Simulation summary

We ran DFT-PBEsol on Mg2 Pd1 [P-3m1] and found that its resistivity times mean free path, ρλ (in the basal plane) is 9.386 10⁻¹⁶ Ω m², its resistivity times mean free path, ρλ (along c) is 9.963 10⁻¹⁶ Ω m², its Poisson's ratio (Hill average) is 0.314, its longitudinal speed of sound in a polycrystal is 4.716 km/s, its transverse speed of sound in a polycrystal is 2.457 km/s and its elastic Debye temperature is 317.4 K.
When Al4 Ge1 Ir5 [P4/mmm] (uniaxially strained by -1% along [110]) is calculated with DFT-PBEsol (remark: doubtful: the k-mesh, or the interpolation on it, may be too coarse), the energy relative to the unstrained cell is 0.268 meV/atom.